r2SCAN+rVV10 gives a rutile TiO2 supercell (8 formula units) containing 1 oxygen vacancy and 2 Sc substituting for Ti ((110) layer lattice-matched by strain to MoO2, lowest in energy of the arrangements tried, Cm space group) (remark: not checked against measurements; for one orientation of the dopants; the film keeps a shear from its dopants' order) an imposed in-plane lattice strain via the basal cell edge (+ = tensile) of 4.55 % and an imposed in-plane lattice strain via the c-axis length (+ = tensile) of -8.97 %.